First-principles data

DFT-LDA gives TaNbCo3Al3 (space group P4mm) ((001) in-plane biaxial strain of -1%) a DOS within ~0.2 eV of E_F of 0.967 states/eV per atom. r2SCAN-L predicts that As2S2Te (space group I4/mmm) has a DOS within ~0.2 eV of E_F of 0.339 states/eV per atom.